Compound & Space group & System & Theory & Remark & Result \\
\hline
KHBr$_2$ & P6$_3$/mmc & - & PET-OMat-S+D3(BJ) (machine-learned potential) & - & C$_{11}$ 11.99 GPa; C$_{12}$ 8.47 GPa; C$_{13}$ 10.37 GPa; C$_{33}$ 22.53 GPa; C$_{44}$ 0.15 GPa \\
LuScCu$_2$O$_2$Te$_2$ & P4mm & - & MACE-MPA-0 (machine-learned potential) & - & C$_{11}$ 124.9 GPa; C$_{12}$ 30.32 GPa; C$_{13}$ 38.79 GPa; C$_{33}$ 89.31 GPa; C$_{44}$ -1.60 GPa \\
TlPbGaCl$_6$ (thallium lead gallium chloride) & P3 & - & GGA-PBEsol & - & C$_{11}$ 35.91 GPa; C$_{12}$ 17.81 GPa; C$_{13}$ -3.46 GPa; C$_{33}$ -4.36 GPa; C$_{44}$ 2.34 GPa \\
TiSnPtS$_6$ (titanium tin platinum sulfide) & R3 & - & rVV10 & doubtful: the cell is unstable against strain in DFT & C$_{11}$ -58.72 GPa; C$_{12}$ 209.0 GPa; C$_{13}$ 18.59 GPa; C$_{33}$ 33.20 GPa; C$_{44}$ 5.90 GPa \\
MgNiPtZn intermetallic & F$\bar{4}$3m & - & GGA-PBEsol & doubtful: the cell is unstable against strain in DFT & C$_{11}$ 128.9 GPa; C$_{12}$ 157.1 GPa; C$_{44}$ 90.97 GPa \\
NaScW2O8 & I-4 & - & PET-OMAD-S (machine-learned potential) & doubtful: the cell is unstable against strain in DFT & C$_{11}$ 161.3 GPa; C$_{12}$ 82.13 GPa; C$_{13}$ 58.18 GPa; C$_{33}$ 136.5 GPa; C$_{44}$ 19.68 GPa \\
WTaCu$_2$ intermetallic & P$\bar{6}$m2 & - & EAM (force field) & doubtful: the cell is unstable against strain in DFT & C$_{11}$ 110.6 GPa; C$_{12}$ 220.0 GPa; C$_{13}$ 59.90 GPa; C$_{33}$ 221.5 GPa; C$_{44}$ 28.71 GPa \\
Ca$_2$SiTe$_4$ & I$\bar{4}$2m & - & GGA-PBEsol & doubtful: the cell is unstable against strain in DFT & C$_{11}$ 25.03 GPa; C$_{12}$ 6.86 GPa; C$_{13}$ 5.19 GPa; C$_{33}$ 8.51 GPa; C$_{44}$ -3.73 GPa \\
Y2AsBi & P4/nmm & - & GGA-PBEsol & doubtful: the cell is unstable against strain in DFT & C$_{11}$ -110.2 GPa; C$_{12}$ 203.0 GPa; C$_{13}$ 29.51 GPa; C$_{33}$ 76.57 GPa; C$_{44}$ -2.54 GPa \\
VPt2Ga & Fm-3m & on the lattice of VNi2Ga & DFT-LDA & doubtful & C$_{11}$ 456.3 GPa; C$_{12}$ 665.0 GPa; C$_{44}$ 182.9 GPa \\
CaHgSe$_2$ (calcium mercury selenide) & R$\bar{3}$m & - & PET-OMat-S+D3(BJ) (machine-learned potential) & doubtful: the cell is unstable against strain in DFT & C$_{11}$ 79.87 GPa; C$_{12}$ 53.83 GPa; C$_{13}$ 40.29 GPa; C$_{33}$ 72.78 GPa; C$_{44}$ -6.89 GPa \\
ordered PbS$_{0.25}$Se$_{0.25}$Te$_{0.5}$ & R3m & - & MACE-MPA-0 (machine-learned potential) & - & C$_{11}$ 36.66 GPa; C$_{12}$ 39.37 GPa; C$_{13}$ 4.81 GPa; C$_{33}$ 15.91 GPa; C$_{44}$ 6.01 GPa \\